Computed values

crystal; system; method; isotropic ¹³C hyperfine coupling a [MHz]; axial ¹³C hyperfine coupling b (A∥ = a + 2b) [MHz]; net spin on the atom (in its Voronoi cell) [electrons]
4H-silicon carbide; Al substituting for Si adjacent to antisite Si on the C sublattice (AlSi–SiC), 4H polytype, charge 0, spin 1/2, on the quasi-cubic site of C and the quasi-cubic site of Si, about C3v symmetry, nucleus: C with 4 Si at 1.92 to 1.93 Å, 4.9 Å from the atom with the most spin; DD-PBE0 on HSE06 geometries; 12.6; 0.21; 0.002